First-principles data

Task: estimate the HSE06 result for ScMgCl4 (P-3m1).
Answer: theoretical energy gap 0.8 eV

Task: estimate the r2SCAN+U+rVV10 result for NiSbO5P (P21/c).
Answer: largest site-resolved magnetic moment 1.68 μ_B, spontaneous magnetization 0.00 T and energetic preference for ferromagnetism over the lowest-lying alternative ordering -1 meV per magnetic atom

Q: What does r2SCAN+rVV10 give for MoPtS4 (P63/mmc)?
A: The theoretical minimum direct band gap is 1.26 eV.

Q: What does r2SCAN give for In6NiCo3 (Cm)?
A: The bulk modulus is 90 GPa.